Calculated properties

[r2SCAN+rVV10] Pd₃IrPt₂Ge₃ in Pm, #6, +1.5% (010) biaxial strain: density of states within about 0.2 eV of the Fermi energy = 0.325 states/eV per atom
[RPBE] Ni in Fm-3m: density of states within about 0.2 eV of the Fermi energy = 1.732 states/eV per atom, avg. Fermi velocity vF = 2.742 10⁵ m/s, spin polarisation of the electronic states near the Fermi level = -80.07 %, max. atomic spin moment ms = 0.680 μB [experiment: ordered moment 0.6 μB (fcc, for Ni, 0 K, neutron diffraction)]
[DFT-PBEsol] FeCoPd in I4mm, #107: density of states within about 0.2 eV of the Fermi energy = 0.822 states/eV per atom, avg. Fermi velocity vF = 3.157 10⁵ m/s, spin polarisation of the electronic states near the Fermi level = -63.04 %, max. atomic spin moment ms = 2.776 μB
[DFT-r2SCAN] ZrNbN₂ in P6̄m2, #187, -0.5% (0001) biaxial strain: density of states within about 0.2 eV of the Fermi energy = 0.368 states/eV per atom, avg. Fermi velocity vF = 4.238 10⁵ m/s, ΔE vs. the undeformed cell = 1.197 meV atom⁻¹, half-trace of the in-plane stress tensor (compression negative) = -3.260 GPa
[r2SCAN+D3(BJ)] Na3SbAs2Cl2 in Fmm2: density of states within about 0.2 eV of the Fermi energy = 0.324 states/eV per atom
[revTPSS] CsCl-type NbRu: density of states within about 0.2 eV of the Fermi energy = 1.527 states/eV per atom, avg. Fermi velocity vF = 3.401 10⁵ m/s
[DFT-r2SCAN] platinum digermanide in Pnnm, #58, +2% (001) biaxial strain: density of states within about 0.2 eV of the Fermi energy = 0.357 states/eV per atom, ΔE vs. the undeformed cell = 10.11 meV atom⁻¹, half-trace of the in-plane stress tensor (compression negative) = 4.716 GPa
[vdW-DF] CoCu in P-6m2, -0.8% biaxial strain in the (10-10) plane: density of states within about 0.2 eV of the Fermi energy = 1.002 states/eV per atom, avg. Fermi velocity vF = 3.204 10⁵ m/s, spin polarisation of the electronic states near the Fermi level = -66.91 %, max. atomic spin moment ms = 1.573 μB
[DFT-r2SCAN] ZrMoRu₂N₂ in P4mm, #99: density of states within about 0.2 eV of the Fermi energy = 0.759 states/eV per atom
[DFT-PBE] Pd₂Fe₃ in R3̄m, #166: density of states within about 0.2 eV of the Fermi energy = 1.013 states/eV per atom, spin polarisation of the electronic states near the Fermi level = -70.58 %, max. atomic spin moment ms = 2.966 μB
[AM05] CuZnSe2 in Pmc21: density of states within about 0.2 eV of the Fermi energy = 0.643 states/eV per atom
[DFT-PBE] RuPdPt₂Ge₄ in Pm, #6, keeping the RuPdNi₂Ge₄ lattice: density of states within about 0.2 eV of the Fermi energy = 0.338 states/eV per atom
[WC] fluorite-type nickel disilicide, 4 GPa: density of states within about 0.2 eV of the Fermi energy = 0.297 states/eV per atom, avg. Fermi velocity vF = 6.659 10⁵ m/s
[DFT-PBEsol] W₂MoGeSi₅ in I4mm, #107: density of states within about 0.2 eV of the Fermi energy = 0.101 states/eV per atom
[PBE+D3(BJ)] zinc tin nitride in P6̄m2, #187: density of states within about 0.2 eV of the Fermi energy = 0.203 states/eV per atom, avg. Fermi velocity vF = 2.841 10⁵ m/s
[rSCAN] CuTiPSb in P3m1, #156, 2 GPa: density of states within about 0.2 eV of the Fermi energy = 0.368 states/eV per atom, avg. Fermi velocity vF = 5.951 10⁵ m/s
[PBE+D3(BJ)] AuBSe₂ in P3m1, #156, -1.5% (0001) biaxial strain: density of states within about 0.2 eV of the Fermi energy = 0.234 states/eV per atom, ΔE vs. the undeformed cell = 6.122 meV atom⁻¹, half-trace of the in-plane stress tensor (compression negative) = -3.613 GPa
[DFT (LDA)] CaCdSn2 in P4/mmm, +2.4% biaxial strain in the (001) plane, other dimensions held: density of states within about 0.2 eV of the Fermi energy = 0.428 states/eV per atom
[TPSS] Cd₂SeTe in P4/nmm, #129, P4/nmm starting geometry: density of states within about 0.2 eV of the Fermi energy = 0.275 states/eV per atom
[DFT-r2SCAN] HfCo₂PtSi₄ in Pm, #6: density of states within about 0.2 eV of the Fermi energy = 0.408 states/eV per atom
[DFT-r2SCAN] TaMoCo₆ in P6̄m2, #187, -0.75% (0001) biaxial strain: density of states within about 0.2 eV of the Fermi energy = 0.890 states/eV per atom, ΔE vs. the undeformed cell = 2.337 meV atom⁻¹, half-trace of the in-plane stress tensor (compression negative) = -4.500 GPa
[DFT (LDA)] delta2-molybdenum mononitride, uniaxially strained by +0.5% along [0001]: density of states within about 0.2 eV of the Fermi energy = 0.796 states/eV per atom, avg. Fermi velocity vF = 3.648 10⁵ m/s
[DFT (LDA)] RuCoNiSi6 in Imm2, +3% shear strain between [100] and [001]: density of states within about 0.2 eV of the Fermi energy = 0.340 states/eV per atom, ΔE vs. the undeformed cell = 1.516 meV atom⁻¹, shear stress = 1.189 GPa
[rSCAN] Ge₂SbGaTe₅ in P3m1, #156: density of states within about 0.2 eV of the Fermi energy = 0.247 states/eV per atom
[AM05] Ba₄BiSb in I4mm, #107, -3% (001) biaxial strain (remark: doubtful): density of states within about 0.2 eV of the Fermi energy = 0.603 states/eV per atom
[DFT-r2SCAN] Co₂NiCu in Cm, #8: density of states within about 0.2 eV of the Fermi energy = 0.809 states/eV per atom, avg. Fermi velocity vF = 3.063 10⁵ m/s, spin polarisation of the electronic states near the Fermi level = -66.47 %, max. atomic spin moment ms = 1.877 μB
[DFT-PBEsol] InGa₄N₃As₂ in R3m, #160: density of states within about 0.2 eV of the Fermi energy = 0.108 states/eV per atom
[rev-vdW-DF2] Pb₃C₂Ge in Imm2, #44: density of states within about 0.2 eV of the Fermi energy = 0.165 states/eV per atom
[DFT-PBEsol] BiSbAs₂Cl₂ in P6̄m2, #187: density of states within about 0.2 eV of the Fermi energy = 0.519 states/eV per atom
[DFT-PBEsol] TaTiN2 in P4/mmm, +2.4% biaxial strain in the (001) plane: density of states within about 0.2 eV of the Fermi energy = 0.433 states/eV per atom, avg. Fermi velocity vF = 8.470 10⁵ m/s
[revPBE] MgCu₃O₄ in Amm2, #38: density of states within about 0.2 eV of the Fermi energy = 0.995 states/eV per atom, max. atomic spin moment ms = 0.000 μB
[vdW-DF-cx] niobium disulphide in P3̄m1, #164, keeping the PtS₂ lattice: density of states within about 0.2 eV of the Fermi energy = 0.901 states/eV per atom, avg. Fermi velocity vF = 3.194 10⁵ m/s, VRH shear modulus G = 47.26 GPa, Young's modulus (Voigt–Reuss–Hill average) = 123.1 GPa, single-crystal elastic constant C11 = 144.1 GPa, single-crystal elastic constant C12 = 52.03 GPa